We ran r2SCAN on an O atom (bonded to 3 In and 1 Zn; 3.48 Å from the defect) at interstitial H (charge +1; as a hydroxyl; nearest metals Ga at 2.3 Å, Zn at 2.5 Å, Zn at 2.5 Å, In at 2.6 Å and Zn at 2.7 Å) in amorphous-phase InGaZnO₄ (remark: such values missed their lab check; a learned potential made the glass) and found that its ¹⁷O quadrupole coupling C_Q (eQV_zz/h) is 1.20 MHz and its EFG asymmetry parameter η is 0.70.